Simulation summary

loss of one F atom from adsorbed SiF$_{2}$ to the Mo(110) surface, leaving SiF* and F*, at an oxygen precoverage of 10.7 atoms per nm², lateral cell area: 1.12 nm²
functional: optB88-vdW//rev-vdW-DF2
remark: the same calculation in rev-vdW-DF2 missed its lab check on clean surfaces' barriers; the layer rearranges into a higher form than its reference, and a lower one may exist; the layer has a lower arrangement that the search missed
activation energy from the adsorbed reactant: 0.78 eV

freestanding anatase (I41/amd) TiO$_{2}$ (110) slab with 12 cation layers, H$_{2}$O adsorbed on both faces, 1 per 25 Å² on each
functional: LDA on r2SCAN+rVV10 geometries
remark: not checked against measurements; sensitive to the arrangement of H
abs. face-to-face vacuum-level offset: 0.00 eV

baddeleyite-type HfO$_{2}$, C-for-O substitution adjacent to a vacancy on the O sublattice (C$_{\mathrm{O}}$–V$_{\mathrm{O}}$), q = +1, S = 1/2, 4-fold and 3-fold coordinated O sites with mean Hf–O distances of 2.20 and 2.08 Å, approximate C1 symmetry
functional: PBEsol on HSE06 geometries
remark: this charge is never the stable one
total spin population on the C atoms: 0.62 electrons
total spin population on the Hf atoms: 0.12 electrons
total spin population on the O atoms: 0.26 electrons

aqueous species Ru(C$_{7}$H$_{6}$N$_{2}$)(OH)(H$_{2}$O)$_{4}$²⁺, octahedral, doublet, ligand bound by 1 ring N, protonated at ring N; ligand, in any protonation state: benzimidazole
functional: B3LYP-D4/C-PCM with no outer waters
r(O–H) for the most positive H: 0.972 angstrom
ZPE: 623.3 kJ/mol
ruthenium coordination number (CN): 6